Fe2HfIn (space group No. 51) was studied in r2SCAN meta-GGA, where its N(E_F) equals 0.53 per eV per atom.
Within r2SCAN meta-GGA, Ti4Ni3Rh2 (space group C2/m) is found to have a N(E_F) of 0.80 per eV per atom.
BaLaCu10 (space group Pmmm) was studied in r2SCAN meta-GGA, where its N(E_F) equals 0.48 per eV per atom.
Within r2SCAN meta-GGA, Sr2Mg6Zn (space group No. 12) is found to have a N(E_F) of 0.51 per eV per atom.
Er2Mn3Si5 (space group No. 128) was studied in r2SCAN meta-GGA, where its N(E_F) equals 0.41 per eV per atom.
Nb2RhIr9 (space group No. 123) was studied in r2SCAN meta-GGA, where its N(E_F) equals 0.73 per eV per atom.
Within r2SCAN meta-GGA, Tl2Cr3S6 (space group No. 12) is found to have a N(E_F) of 0.15 per eV per atom.
Na3Cr2USe6 (space group No. 12) was studied in r2SCAN meta-GGA, where its N(E_F) equals 0.087 per eV per atom.
Within r2SCAN meta-GGA, MgNi2Ga (space group No. 123) is found to have a N(E_F) of 0.53 per eV per atom.
Zr3NbC4 (space group No. 166) was studied in r2SCAN meta-GGA, where its N(E_F) equals 0.25 per eV per atom.
A15 Ta was studied in r2SCAN meta-GGA, where its N(E_F) equals 0.48 per eV per atom.
Within r2SCAN+rVV10, Ba2Sc2Si2O (space group I4/mmm) is found to have a N(E_F) of 0.014 per eV per atom.
Within r2SCAN meta-GGA, Zr3Ag2Ga4 (space group C2/m) is found to have a N(E_F) of 0.43 per eV per atom.
ScTe3 (space group No. 63) was studied in r2SCAN+rVV10, where its N(E_F) equals 0.23 per eV per atom.
Within r2SCAN meta-GGA, TaVCo (space group No. 38) is found to have a N(E_F) of 0.86 per eV per atom.
Within r2SCAN meta-GGA, BaPdCuSn2 (space group No. 129) is found to have a N(E_F) of 0.49 per eV per atom.